Simulation summary

At the HSE06 level, double perovskite Ca2MgTeO6 shows a theoretical VBM–CBM gap of 5.26 eV.
According to PBEsol, Zr3C2 (R-3m, #166) has a shear modulus G of 80 GPa and an elastic modulus (E) of 204 GPa.
At the r2SCAN+rVV10 level, Sc2SbS (R-3m, #166) shows a net magnetic moment μ of 0.00 μB/atom.
At the r2SCAN level, PrPt2Al3 (C2/m) shows a volume of 18.6 Å³/atom.
According to r2SCAN, K2PdO2 (Immm) has a volume of 16.1 Å³/atom.
According to r2SCAN, Ba2Zn3F10(40-1) surface (C2/m, #12) has a surface energy per unit area of 0.63 J m-2.
At the r2SCAN+rVV10 level, NaCuS2 (Pnnm, #58) shows an E_form of -0.63 eV per atom.
At the r2SCAN+rVV10 level, ZnGeAsP (Cc, #9) shows an E_form of -0.24 eV per atom.
According to r2SCAN, Sc2AsSe(10-14) surface (R-3m, #166) has a surface energy per unit area of 0.63 J m-2.
At the r2SCAN level, TbOs2 (P6_3/mmc, #194) shows a shear modulus G of 48 GPa and an elastic modulus (E) of 135 GPa.
According to the study of a defect (r2SCAN, against HSE06's band edges), P on S's site in Cu2ZnIn2S5 (Cm) has a formation energy of the defect with the Fermi level at mid-gap, under growth conditions that favour it of 0.76 eV.
At the r2SCAN level, the (113) surface of Pt4Si (P4/nmm) shows a surface energy per unit area of 1.65 J m-2.
At the r2SCAN level, Ba2Zn(PO4)2(100) surface (P2_1/c, #14) shows a surface energy per unit area of 0.40 J m-2.
According to r2SCAN, Zn5TeSe4(132) surface (I-4, #82) has a surface energy per unit area of 0.39 J m-2.
According to r2SCANh, VN (I4/mmm) has a net magnetic moment μ of 0.00 μB/atom.
According to r2SCAN+rVV10, Y3HgTe2 (P-3m1, #164) has a shear modulus G of 32 GPa and an elastic modulus (E) of 82 GPa.